Formula & Space group & System & Theory & Remark & Result \\
\hline
In$_{4}$Al$_{2}$P$_{5}$As & P3m1, no. 156 & +0.8% biaxial strain in the (0001) plane & DFT-r2SCAN & - & hole mass (harmonic mean over directions) 0.263 m_e; energy relative to the unstrained cell 1.466 meV/atom; mean in-plane stress, positive in tension 1.212 GPa \\
C12H14N4O6Hg & P-1 & - & PBEsol+D3 & doubtful & hole mass (harmonic mean over directions) 3.120 m_e \\
RaAgSCl & P4/nmm & - & TASK & - & hole mass (harmonic mean over directions) 1.907 m_e \\
C6H22F4N2Sn & P-1 & - & DFT (LDA) & doubtful & hole mass (harmonic mean over directions) 7.045 m_e \\
Kr & Fm-3m, no. 225 & at 4.5 GPa & revTPSS & doubtful & hole mass (harmonic mean over directions) 1.173 m_e \\
Pb2UP2O10 & C2/m & - & DFT-PBEsol & doubtful & hole mass (harmonic mean over directions) 4.669 m_e \\
Cd$_{2}$HgS$_{2}$Te & I-4m2, no. 119 & - & DFT-r2SCAN & - & hole mass (harmonic mean over directions) 0.185 m_e \\
SrBi$_{2}$TiO$_{6}$ & R3, no. 146 & at 12 GPa & DFT-PBEsol & - & hole mass (harmonic mean over directions) 2.564 m_e \\